Co2HfIn (Fm-3m, No. 225) by r²SCAN => formation energy from the elements -0.3 eV atom⁻¹